{"compound": "low-density a-InGaZnO4 (ρ = 5.24 g/cm³)", "system": "In atom (with a share of the trapped electrons; neighbours O at 2.10, 2.12 and 2.19 Å; nearest metal Zn at 2.53 Å; 1.8 Å from the defect) at an O vacancy (charge 0; the missing O was bonded to 2 In and 1 Zn; nearest metals In at 1.8 Å, Zn at 2.1 Å, In at 2.5 Å, Ga at 3.1 Å and Ga at 3.6 Å)", "method": "r2SCAN ΔSCF", "remark": "not checked against measurements; a learned potential made the glass", "In 3d binding energy relative to the average for indium in the defect-free film [eV]": 0.09}